r2SCAN+rVV10 run on GeIr3Te (space group #129) finished: magnetic moment per atom = 0.00 μB/atom
r2SCAN+rVV10 run on RuAs4 (space group C2/c) finished: magnetic moment per atom = 0.00 μB/atom
r2SCAN+rVV10 run on LaO8TlW2 (space group #82) finished: magnetic moment per atom = 0.00 μB/atom
DFT-r2SCAN run on Zr5Si3O (space group P63/mcm) finished: magnetic moment per atom = 0.00 μB/atom
DFT-r2SCAN run on As10Be9CuLuMn4 (space group #8) finished: magnetic moment per atom = 0.00 μB/atom
r2SCAN+rVV10 run on Mn4PbTe20Y3 (space group #25) finished: magnetic moment per atom = 0.00 μB/atom
DFT-HSE06 run on GeAsP (space group Pbam) finished: magnetic moment per atom = 0.00 μB/atom
DFT-r2SCAN run on tin monophosphide (space group #139) finished: magnetic moment per atom = 0.00 μB/atom
DFT-r2SCAN run on Al8As9Si15 (space group #115) finished: magnetic moment per atom = 0.00 μB/atom
r2SCAN+U run on Mg15NiO16 (space group #166) (remark: the magnetic order is undecided) finished: magnetic moment per atom = 0.06 μB/atom
DFT-r2SCAN run on Sc3ZrC3O (space group Pm-3m) finished: magnetic moment per atom = 0.00 μB/atom
r2SCAN+rVV10 run on Au2HgZn2 (space group I4/mmm) finished: magnetic moment per atom = 0.00 μB/atom
DFT-r2SCAN run on CuKS2 (space group #15) finished: magnetic moment per atom = 0.00 μB/atom
DFT-r2SCAN run on Bi4O8TeW (space group #111) finished: magnetic moment per atom = 0.00 μB/atom
r2SCAN+D4 run on hafnium silicon telluride (space group #139) finished: magnetic moment per atom = 0.00 μB/atom
r2SCAN+rVV10 run on AcKTe2 (space group #166) finished: magnetic moment per atom = 0.00 μB/atom
DFT-r2SCAN run on Hg3O12SrTi4 (space group #193) finished: magnetic moment per atom = 0.00 μB/atom
DFT-r2SCAN run on Al2NiRu (space group #123) finished: magnetic moment per atom = 0.00 μB/atom
DFT-r2SCAN run on HfIn6S8 (space group #225) finished: magnetic moment per atom = 0.00 μB/atom
DFT-r2SCAN run on Ni2Be3Ge (space group P-3m1) finished: magnetic moment per atom = 0.00 μB/atom
DFT-r2SCAN run on Ba4O19Tc6 (space group #197) (remark: the magnetic order is undecided) finished: magnetic moment per atom = 0.00 μB/atom
DFT-r2SCAN run on BeF6Ge (space group #148) finished: magnetic moment per atom = 0.00 μB/atom
DFT-HSE06 run on As4K6Mg3S16 (space group #220) finished: magnetic moment per atom = 0.00 μB/atom
DFT-r2SCAN run on AgAs2KSe6Zn2 (space group #23) finished: magnetic moment per atom = 0.00 μB/atom
DFT-r2SCAN run on HfO5Te (space group #15) finished: magnetic moment per atom = 0.00 μB/atom
DFT-r2SCAN run on C4Si19 (space group #217) finished: magnetic moment per atom = 0.00 μB/atom
r2SCAN+rVV10 run on BiScS3 (space group P21/m) finished: magnetic moment per atom = 0.00 μB/atom
r2SCAN+U run on GaV3O6F2 (space group Pmm2) (remark: the magnetic order is undecided) finished: magnetic moment per atom = 0.33 μB/atom
DFT-r2SCAN run on ZnAl2SiN4 (space group Pmn21) finished: magnetic moment per atom = 0.00 μB/atom
r2SCAN+U run on Cu4Ti3O8 (space group R32) finished: magnetic moment per atom = 0.00 μB/atom
DFT-HSE06 run on LaLi3Nb2O12Ti2 (space group #201) finished: magnetic moment per atom = 0.00 μB/atom
DFT-r2SCAN run on BGaO4Zn (space group #62) finished: magnetic moment per atom = 0.00 μB/atom